| Formula | Symmetry | Functional | Remark | Energy of a P21/m polymorph relative to this structure [eV atom⁻¹] | Energy of a Pnma polymorph relative to this structure [eV atom⁻¹] |
|---|---|---|---|---|---|
| α-V2O5 | Pmmn | rev-vdW-DF2 | has imaginary modes | 0.005 | 0.003 |